First-principles data

an Al2 Ba3 Ge2(100) slab (Immm, #71) (thickness t = 8.6 Å) was studied in r2SCAN, where its work function equals 2.7 eV. an Al1 Au2 Ca1 Ga1(100) slab (P4/nmm, #129) (thickness t = 8.6 Å) was studied in r2SCAN, where its work function equals 4.0 eV. Within r2SCAN, a film with its surfaces parallel to the (100) planes of Te2 Y1 (thickness ~11 Å, Se replacing the outermost Te atoms) is found to have a work function of 5.8 eV. Within LDA, an Al1 Cu2 Ir1 Sc4(10-10) slab (R-3m, #166) (thickness t = 4.0 Å) is found to have a work function of 2.9 eV. Within PBEsol, a film with its surfaces parallel to the (110) planes of Co2 Ni1 Ru2 Si10 (ca. 9 Å thick, in the ordered crystal's own setting, outermost Co sites occupied by V) is found to have a work function of 4.1 eV. a Pd5 Se1(010) slab (C2/m, #12) (thickness t = 10.8 Å) was studied in WC, where its work function equals 5.1 eV. Within HSE06, the (100) surface of BaIr2As2 (I4/mmm) (6.1 Å film) is found to have a work function of 4.0 eV. Within r2SCAN+rVV10, an ultrathin sheet of Nb2 Pd1 S2 Se4 (C2/m, #12) (2 monolayers) is found to have a work function of 5.5 eV. Within HISS, a film with its surfaces parallel to the (010) planes of Ag3 Pt1 (~8 Å thick ({110} of the parent cubic lattice), outermost Ag replaced by Cd) is found to have a work function of 3.8 eV. a Ca1 Pb1(110) slab (P4/mmm, #123) (thickness t = 20.1 Å) was studied in SOGGA, where its work function equals 3.0 eV. Within LDA, a Cu1 Mo1 Ni2(110) slab (P4/mmm, #123) (thickness t = 7.3 Å) is found to have a work function of 4.9 eV. The (100) surface of Ni4Cu3 (I4/mmm) (4.9 Å film) was studied in HSE06 (remark: doubtful), where its work function equals 4.1 eV.